Calculated properties

Q: What does PBEsol give for MgS in P4$_{2}$/mnm, #136 (ε$_{biax}$ = +2% in the (110) plane, all other strains zero)?
A: The computed smallest direct gap is 3.098 eV.

Task: estimate the AM05 result for V$_{2}$MoO$_{8}$ in Cmm2, #35.
Answer: computed smallest direct gap 1.323 eV

Q: What does DD-r2SCANH give for Sc$_{2}$InAlN$_{4}$ in R$\bar{3}$m, #166 (ε$_{biax}$ = +1.5% in the (0001) plane, all other strains zero)?
A: The computed smallest direct gap is 3.455 eV.

Q: What does WC give for Bi$_{2}$O$_{2}$Se in I4/mmm, #139 (uniaxially strained by +1.5% along [001])?
A: The computed smallest direct gap is 1.443 eV.

Task: estimate the r2SCAN result for CaMo$_{2}$O$_{4}$ in I4$_{1}$/amd, #141.
Answer: computed smallest direct gap 1.016 eV

Q: What does LAK give for HgBe$_{3}$S$_{2}$Se$_{2}$ in Pmm2, #25 (ε$_{biax}$ = +1.6% in the (001) plane, all other strains zero)?
A: The computed smallest direct gap is 1.889 eV.

Q: What does LDA give for CsCa$_{2}$TaO$_{5}$ in Immm, #71?
A: The computed smallest direct gap is 3.273 eV.

Task: estimate the HSE03+SOC result for AgCuZnSiS$_{4}$ in I$\bar{4}$, #82.
Answer: computed smallest direct gap 2.140 eV, hole mass (harmonic mean over directions) 0.658 m_e, shear modulus (Hill average) 28.23 GPa, Young's modulus (Hill average) 74.85 GPa, elastic constant C11 97.09 GPa and elastic constant C12 60.26 GPa